stibnite diantimony trisulfide, Bi-on-Sb substitution, Wyckoff 4c, CN = 6 (S), d_avg = 2.84 Å
functional: r²SCAN+rVV10 with HSE06 band edges
remark: a charge may not be stable; a lower state may be missing; a further charge may be stable
highest stable charge: 2 e

rhombohedral Bi2Te3 (space group R-3m), Sb on Te's site, on the 6c site with 3 Bi + 2 Te neighbours at a mean 3.36 Å
functional: r²SCAN+rVV10 with HSE06 band edges
remark: a charge may not be stable; a further charge may be stable; this method missed its lab check
highest stable charge: 1 e
lowest stable charge: -1 e

wurtzite cadmium monosulfide (space group P63mc, #186), Pd-on-Cd substitution
functional: HSE
highest stable charge: 1 e
lowest stable charge: -1 e

alpha-diarsenic triselenide, I-on-Se substitution, occupying 4e with 2 As neighbours at an average 2.43 Å
functional: DD-RSH-CAM
remark: a charge may not be stable; a further charge may be stable; this method missed its lab check
highest stable charge: 1 e
lowest stable charge: -1 e

Mg3CdTe4 (space group P-43m), As on Cd's site, an ordered alloy
functional: r²SCAN+rVV10 with HSE06 band edges
remark: a further charge may be stable
highest stable charge: 1 e
lowest stable charge: -1 e

orthorhombic tritantalum pentanitride (Ta3N5) (space group Cmcm, #63), Ir-on-Ta substitution, 8f Wyckoff site, 6 N neighbours, mean distance 2.09 Å
functional: DD-RSH-CAM
remark: a charge may not be stable
highest stable charge: 6 e

GaAlSb2 (space group P-4m2), Sn on Sb's site, an ordered alloy
functional: DD-RSH-CAM
remark: this method missed its lab check
highest stable charge: 0.00 e
lowest stable charge: -1 e

cubic ordered In0.25Al0.75P (space group P-43m, #215), La-on-Al substitution, alloy with ordered site occupancies
functional: r²SCAN with HSE06 band edges
highest stable charge: 1 e
lowest stable charge: 0.00 e